La3Pd (space group Pnma), (100) surface, 3.6 Å film by r2SCAN meta-GGA => mean nearest-neighbor separation 2.822 Å, film thickness measured between the outermost atomic centers 3.187 Å, shortest nearest-neighbor distance 2.621 Å
cubic Al1 Cr1 Mn1 Ti1 (space group F-43m), (110) slab, 8.4 Å film by rMS-RPBEl (remark: doubtful) => average DOS within approximately ±0.2 eV of the Fermi level 0.740 states/eV per atom, spin polarization near the Fermi level -38.80 %, max. atomic spin moment m_s 3.450 μB
Ga5Al3P5As3 (space group Pm), Si substituting for P (site 5 of 5), 1 in 10 by r2SCAN meta-GGA => energy of substitution 1.48 eV
tetragonal Al3 Hf1 Ni4 (space group P4/mmm), cadmium-on-aluminum substitution (site 3 of 3), 1 in 12 by r2SCAN meta-GGA => lattice constant a 4.198 Å, unit-cell edge length c 5.924 Å, mean distance between the dopant and its 8 nearest neighbours 2.639 Å, relative change in mean atomic volume 1.486 %
orthorhombic C3 N1 (space group Cmmm), neutral nitrogen vacancy, 32-atom cell by rVV10 (remark: doubtful: the cell isn't fully relaxed) => total magnetic moment per cell 2.998 μB, max. atomic spin moment m_s 2.834 μB
tetragonal lithium orthoniobate (space group I4/mmm), (100) slab, 6.1 Å film by DFT (PBEsol) => electron affinity 4.44 eV
IrB (space group Pnma) by PET-MAD-S 1.6 (machine-learned potential) => volume per atom 11.5 Å³/atom
orthorhombic ordered SrMg2Sn1.5Ge0.5 (space group C222), arsenic-on-tin substitution (4-fold site), 1 in 9 by DFT (PBEsol) => average DOS within approximately ±0.4 eV of the Fermi level 0.269 states/eV per atom
CuMnSnSe4 (space group Imma) by HSE06 hybrid DFT => max. atomic spin moment m_s 4.309 μB
monoclinic Ag5 Au1 Y6 (space group P2/m) by r2SCAN meta-GGA => lattice constant a 5.103 Å, unit-cell edge length b 7.256 Å, unit-cell edge length c 8.080 Å
orthorhombic ordered Cd0.4Zn0.6S0.6Se0.4 (space group Imm2), (100) slab, 4.0 Å film by HSEsol+SOC (remark: doubtful: it includes the strain energy of another functional's geometry) => E_surf 0.36 J m⁻²
cubic iron (space group Fm-3m), (001) slab, 10.2 Å film by DFT (PBEsol) (remark: doubtful) => net magnetic moment μ 1.77 μB per atom